Simulation summary

compound	symmetry	system	functional	remark	result	observed
scheelite-type barium molybdate	-	Gd atom occupying a Mo lattice site, site fraction 1/4	r2SCAN meta-GGA	-	energy of substitution 5.03 eV	-
MnPt$_{2}$Cu$_{6}$	C2/m	(100) surface plane, 15.8 Å thick film	GGA-PBEsol	not the ground state	electron work function 4.42 eV	-
Cs$_{2}$SrSn$_{2}$Se$_{4}$	C2/m	(010) surface plane, 4.2 Å thick film	GGA-PBEsol	doubtful: the cells may differ in a second way, such as a distortion that only some of them made, so their differences needn't come from the stated change	EA 3.05 eV	-
Nb5WCN5	Cm	neutral N vacancy (site 2 of 5), 36-atom cell, from the pure elements	PET-MAD-S 1.6 (machine-learned potential)	-	formation energy 1.94 eV	-
Fe (iron)	Fm$\bar{3}$m	(001) surface plane, 10.2 Å thick film	MEAM (force field)	-	γ$_{surf}$ 2.35 J/m^2	Fe (phase not stated): mean surface energy 2 J/m² (solid, at elevated temperature)
ordered WS$_{1.75}$Te$_{0.25}$	Pm	I atom occupying a S lattice site (site 6 of 7), site fraction 1/28	optB88-vdW	doubtful: it includes the strain energy of another functional's geometry	energy of substitution 2.72 eV	-
Cu$_{3}$Ge (copper germanide)	Pm$\bar{3}$m	(311) surface plane, 11.0 Å thick film	DFT-LDA	-	density of states N(E) averaged over approximately E$_{F}$ ± 0.2 eV 0.338 states/eV per atom	-
RhCu$_{5}$Al$_{6}$	Cmmm	-	HISS	-	calculated band gap E$_{g}$ 0.00 eV	-
ordered Mg$_{0.375}$Zn$_{0.625}$O	R3m	Ca atom occupying a Mg lattice site (site 3 of 3), site fraction 1/9	HSE06 hybrid DFT	-	calculated largest gap near E$_{F}$ 2.830 eV; calculated gap between the highest occupied and lowest unoccupied levels 2.830 eV	-
ZnGa$_{2}$O$_{4}$ (zinc gallate)	I4$_{1}$/amd	Pd atom occupying a Ga lattice site, site fraction 1/8	WC	doubtful: it includes the strain energy of another functional's geometry	energy of substitution 4.46 eV	-
CrRh	P4/mmm	-	HSE06 hybrid DFT	-	calculated band gap E$_{g}$ 0.00 eV	-
Sc$_{4}$Pd$_{5}$Ag	P4/mmm	-	PET-OMat-S (machine-learned potential)	-	elastic constant C$_{44}$ 47.48 GPa; Hill-averaged Poisson ratio 0.366; longitudinal sound speed in the polycrystalline material 4.485 km/s; polycrystalline transverse sound velocity 2.061 km/s; Debye characteristic temperature from elastic data 264.7 K	-
ordered Cs$_{0.5}$Rb$_{0.5}$CuF$_{3}$	I422	-	TASK	-	calculated band gap E$_{g}$ 0.00 eV	-
Sc$_{2}$TiB$_{6}$	P6/mmm	(10$\bar{1}$0) surface plane, 4.6 Å thick film	TM	doubtful: it includes the strain energy of another functional's geometry	γ$_{surf}$ 3.30 J/m^2	-
ZrTiAs2	P-3m1	(11-20) surface, 3.7 Å film	SevenNet-l3i5 (machine-learned potential)	-	γ$_{surf}$ 1.01 J/m^2	-
Ti5NiSb3	P63/mcm	Mg substituting for Ti (8-fold site), 1 in 20	r2SCAN+SOC	-	density of states N(E) averaged over approximately E$_{F}$ ± 0.4 eV 0.697 states/eV per atom	-
TiWSi$_{4}$	C2/m	-	GGA-PBEsol	-	average volume per atom 14.0 Å^3/atom	-
InAlTeS2	Cm	-	MACE-MPA-0+D3(BJ) (machine-learned potential)	-	heat of formation -0.66 eV atom⁻¹	-
LiZnPO4	I-4	Ge substituting for P, 1 in 5	r2SCAN meta-GGA	-	energy of substitution 5.78 eV	-
SrIn$_{5}$	F$\bar{4}$3m	-	GGA-PBEsol	-	density of states N(E) averaged over approximately E$_{F}$ ± 0.4 eV 0.556 states/eV per atom	-
Ga$_{3}$Al$_{5}$N$_{7}$As	Cm	neutral vacancy on the N sublattice (site 6 of 7), 32-atom host supercell	HISS	-	density of states N(E) averaged over approximately E$_{F}$ ± 0.4 eV 0.062 states/eV per atom	-
Nb$_{3}$Ti$_{5}$C$_{8}$	R3m	Sc atom occupying a Ti lattice site (site 4 of 5), 6.67% Sc substitution	HSE12s	-	density of states N(E) averaged over approximately E$_{F}$ ± 0.4 eV 0.193 states/eV per atom	-
Ni$_{2}$Cu	I4$_{1}$/amd	(001) surface plane, 15.7 Å thick film	r2SCAN meta-GGA	-	average nearest-neighbor distance 2.443 angstrom; slab thickness d between the centres of the outermost atoms 14.03 angstrom; minimum atomic pair distance r$_{min}$ 2.394 angstrom	-
CaZrTi2O7	C2	-	HSEsol	-	calculated largest gap near E$_{F}$ 5.473 eV; calculated gap between the highest occupied and lowest unoccupied levels 5.473 eV	-